Simulation summary

the SrZr0.75Hf0.25O3–KTaO3 heterointerface, (001) orientation, at the in-plane lattice constant of SrZr0.75Hf0.25O3 was studied in a dielectric-dependent hybrid+SOC (remark: this method failed a lab check: barrier for electrons), where its conduction band offset ΔEc (positive if lower in SrZr0.75Hf0.25O3) equals -1.933 eV.
tetragonal Cu2HgGeS4 (001) covered by hexagonal AuSn (10-10) was studied in r2SCAN+rVV10 with HSE06 band edges (remark: this method failed a lab check: a barrier's change between two metals on one substrate), where its barrier height ΦBn equals -0.09 eV and its barrier height ΦBp equals 1.18 eV.
Within r2SCAN+rVV10, Fm-3m NdS(100) on Fm-3m TiC(100) is found to have a work of separation W_sep of 1.31 J m⁻², a closest atomic contact across the interface of 2.61 angstrom and a work function difference (NdS minus TiC) of -2.28 eV.
Within r²SCAN, RhTa on top of amorphous HfSiO4 (remark: a learned potential made the glass; this method failed a lab check: effective work function on HfO₂) is found to have an effective work function of the metal on the dielectric of 4.286 eV.
the 1L WSe2/In (001) interface was studied in r2SCAN+rVV10 with HSE06 band edges (remark: this method failed a lab check: a barrier's change between two contacts, against spectra), where its barrier height ΦBn equals 0.665 eV and its barrier height ΦBp equals 1.085 eV.
orthorhombic Rb2PtS2 (011) covered by hexagonal Tm (0001) was studied in r2SCAN+rVV10 with HSE06 band edges (remark: this method failed a lab check: a barrier's change between two metals on one substrate; 4f levels left out), where its barrier height ΦBn equals 0.33 eV and its barrier height ΦBp equals 2.08 eV.
the Ni2B (101) (CuAl2 type)–Tl (0001) interface was studied in r2SCAN+rVV10, where its work of separation W_sep equals 2.06 J m⁻², its min(W_sep, 2γ_metal) equals 0.94 J m⁻², its Young's contact angle equals 0 degrees and its interfacial distance equals 1.91 angstrom.
the Ta2O5 (100) (B-type pentoxide type)–Sr (111) interface was studied in r2SCAN+rVV10, where its interfacial distance equals 1.60 angstrom.
the tetragonal SnO2 (100)/tetragonal Zn3P2 (100) interface was studied in r2SCAN+rVV10, where its work of separation W_sep equals 1.29 J m⁻², its closest atomic contact across the interface equals 1.70 angstrom and its dipole-induced potential shift at the interface equals 0.94 eV.
the tetragonal Nb5Si3 (110)/orthorhombic BaGeO3 (001) interface was studied in r2SCAN+rVV10 (remark: this method failed a lab check: work of separation), where its work of separation W_sep equals 1.21 J m⁻².
Within r2SCAN+rVV10, the RuO2 (100) (rutile type)–In (101) interface is found to have an interfacial distance of 0.93 angstrom.
the cubic BaNbO3 (110)/orthorhombic LaFeO3 (100) interface was studied in r2SCAN+rVV10 (remark: this method failed a lab check: work of separation), where its work of separation W_sep equals 3.34 J m⁻².
Within r2SCAN with HSE06 band edges, crystalline AlW on amorphous HfO2 with 2 O/nm² between them (remark: a learned potential made the glass; doubtful) is found to have a barrier height ΦBp of 4.137 eV.
Zn3Bi on top of amorphous ZrO2 was studied in r2SCAN with HSE06 band edges (remark: a learned potential made the glass; doubtful), where its barrier height ΦBp equals 3.997 eV.
the hexagonal Ru2B3 (10-12)/monoclinic Bi2O3 (010) interface was studied in r2SCAN+rVV10 (remark: this method failed a lab check: work of separation), where its work of separation W_sep equals 1.42 J m⁻².
amorphous Zr0.7Ta0.3O2.15 on SiGe3 was studied in r²SCAN (remark: a learned potential made the glass; this method failed its lab check), where its gate dielectric density equals 5.855 g/cc and its ion-clamped dielectric constant of the insulator equals 4.236.